DFT results

## SiO₂ glass, one Ne atom, at one cell's bottleneck, in a ring of 7 Si and 7 O atoms, centred 2.26 Å from the nearest atom of the undisturbed glass, closest contact Ne to O 2.43 Å
rev-vdW-DF2 on r²SCAN+rVV10 geometries results
remark: not checked against measurements; a learned potential made the glass
Ea for permeation (highest transition state on the easiest route through the glass vs. the free gas): 0.41 eV
migration energy Em (deepest site to the peak of the lowest-barrier path across the glass): 0.51 eV

## organosilicate glass (SiCOH) in porous form (methyl:Si = 2:3, cell formula Si₂₇C₁₈O₄₅H₅₄), one Xe atom, at one cell's bottleneck, centred 2.45 Å from the nearest atom of the undisturbed glass, closest contact Xe to H 2.88 Å
r²SCAN on r²SCAN+rVV10 geometries results
remark: not checked against measurements; the glass is a bond-switching model; the top is approximate, as no saddle converged
Ea for permeation (highest transition state on the easiest route through the glass vs. the free gas): 0.10 eV
migration energy Em (deepest site to the peak of the lowest-barrier path across the glass): 0.20 eV

## Si₃₂C₁₆O₄₈H₃₂ supercell representing OSG (SiCOH) with one CH₂ bridge per three oxygen bridges, one Cl2 molecule
r²SCAN+rVV10 results
remark: not checked against measurements; the glass is a bond-switching model; for the intact gas, which may also react with the glass; may be too low, as a cell with no path isn't counted; in some cells one of the path's saddles is unconfirmed, so the barrier may be too low
median Ea for permeation (highest transition state on the easiest route through the glass vs. the free gas, n = 2 cells): 2.30 eV
median ZPE-corrected permeation barrier over 2 cells, from the free gas to the highest point of the easiest path through the amorphous network: 2.35 eV
energy barrier for diffusion along the easiest path through the glass (highest point minus lowest-energy site, median of 2 supercells): 2.83 eV
diffusion barrier height ΔE‡ + ΔZPE (highest point of the easiest path through the glass minus the lowest site, median of 2 cells): 2.85 eV

## a-SiC:H (42 at.% H, Si₄₀C₄₄H₆₀), one CH4 molecule, at one cell's bottleneck, centred 1.52 Å from the nearest atom of the undisturbed glass, closest contact H to H 1.77 Å
rev-vdW-DF2 on r²SCAN+rVV10 geometries results
remark: not checked against measurements; the glass is a bond-switching model; a lower path may be missing
Ea for permeation (highest transition state on the easiest route through the glass vs. the free gas): 1.56 eV
migration energy Em (deepest site to the peak of the lowest-barrier path across the glass): 1.65 eV

## low-k organosilicate glass (SiCOH) with a 1:3 CH3:Si ratio (Si₃₀C₁₀O₅₅H₃₀ supercell), one Xe atom, at one cell's bottleneck, centred 1.46 Å from the nearest atom of the undisturbed glass, closest contact Xe to H 2.86 Å
rev-vdW-DF2 on r²SCAN+rVV10 geometries results
remark: not checked against measurements; the glass is a bond-switching model
Ea for permeation (highest transition state on the easiest route through the glass vs. the free gas): 1.01 eV
migration energy Em (deepest site to the peak of the lowest-barrier path across the glass): 1.35 eV

## hydrogenated amorphous silicon carbonitride (SiCN:H) with 39% H (modelled as Si36N22C28H54), one H2O molecule, at one cell's bottleneck, centred 1.24 Å from the nearest atom of the undisturbed glass, closest contact H to N 1.76 Å
PBE0-D3(BJ) on r²SCAN+rVV10 geometries results
remark: not checked against measurements; the glass is a bond-switching model; for the intact gas, which may also react with the glass
Ea for permeation (highest transition state on the easiest route through the glass vs. the free gas): 0.82 eV
migration energy Em (deepest site to the peak of the lowest-barrier path across the glass): 1.50 eV

## Al₂SiO₅ glass, one Ar atom, at one cell's bottleneck, in a ring of 4 Al, 2 Si and 6 O atoms, centred 1.58 Å from the nearest atom of the undisturbed glass, closest contact Ar to O 2.51 Å
PBE0-D3(BJ) on r²SCAN+rVV10 geometries results
remark: not checked against measurements; a learned potential made the glass; bonds of the glass change
Ea for permeation (highest transition state on the easiest route through the glass vs. the free gas): 3.77 eV
migration energy Em (deepest site to the peak of the lowest-barrier path across the glass): 3.58 eV

## a-SiCN:H with 21 at.% H (modeled as Si₄₆N₃₂C₂₆H₂₈), one CO molecule, at one cell's bottleneck, centred 1.66 Å from the nearest atom of the undisturbed glass, closest contact C to H 1.96 Å
r²SCAN on r²SCAN+rVV10 geometries results
remark: not checked against measurements; the glass is a bond-switching model; for the intact gas, which may also react with the glass; the gas reacts beyond the saddle
Ea for permeation (highest transition state on the easiest route through the glass vs. the free gas): 1.68 eV
migration energy Em (deepest site to the peak of the lowest-barrier path across the glass): 1.73 eV

## borophosphosilicate glass (Si₂₈B₆P₄O₇₅, B:P:Si = 3:2:14), one Xe atom, at one cell's bottleneck, in a ring of 7 Si, 1 B and 8 O atoms, centred 1.62 Å from the nearest atom of the undisturbed glass, closest contact Xe to B 2.68 Å
rev-vdW-DF2 on r²SCAN+rVV10 geometries results
remark: not checked against measurements; the glass is a bond-switching model
Ea for permeation (highest transition state on the easiest route through the glass vs. the free gas): 2.99 eV
migration energy Em (deepest site to the peak of the lowest-barrier path across the glass): 3.21 eV

## amorphous Si4O5N2, one triplet O2 molecule, at one cell's bottleneck, in a ring of 7 Si, 3 N and 4 O atoms, centred 2.1 Å from the nearest atom of the undisturbed glass, closest contact O to O 2.40 Å
r²SCAN on r²SCAN+rVV10 geometries results
remark: not checked against measurements; a learned potential made the glass; the search can miss sites where the gas takes an electron or reacts
Ea for permeation (highest transition state on the easiest route through the glass vs. the free gas): 1.96 eV
migration energy Em (deepest site to the peak of the lowest-barrier path across the glass): 1.92 eV

## amorphous SiO₂ with one OH group per six Si atoms (Si₃₆O₇₅H₆ model), one H2 molecule
r²SCAN on r²SCAN+rVV10 geometries results
remark: not checked against measurements; the glass is a bond-switching model
median Ea for permeation (highest transition state on the easiest route through the glass vs. the free gas, n = 5 cells): 0.39 eV
energy barrier for diffusion along the easiest path through the glass (highest point minus lowest-energy site, median of 5 supercells): 0.45 eV

## amorphous SiBCN with 8% H (modelled as Si28B24N54C8H10), one CO molecule, at one cell's bottleneck, in a ring of 3 Si, 4 B, 1 C and 6 N atoms, centred 1.56 Å from the nearest atom of the undisturbed glass, closest contact O to H 1.86 Å
rev-vdW-DF2 on r²SCAN+rVV10 geometries results
remark: not checked against measurements; the glass is a bond-switching model; for the intact gas, which may also react with the glass
Ea for permeation (highest transition state on the easiest route through the glass vs. the free gas): 1.83 eV
migration energy Em (deepest site to the peak of the lowest-barrier path across the glass): 2.26 eV